Task: estimate the rev-vdW-DF2 result for solid Au(PCl3)Cl (molecular crystal, space group P21/c, 4 formula units per primitive cell) (remark: this method missed its lab check on differences between like compounds; probably too high, as the crystal has no thermal expansion or disorder).
Answer: sublimation entropy at 298 K and 1 bar 184 J/(mol K)

Q: What does rev-vdW-DF2 give for solid Cr(C5H5)(allyl)(CO)2 (molecular crystal, space group P21/c, 8 formula units per primitive cell, an ordered model of a disordered crystal) (remark: this method missed its lab check on differences between like compounds; probably too high, as the crystal has no thermal expansion or disorder)?
A: The sublimation entropy at 298 K and 1 bar is 196 J/(mol K).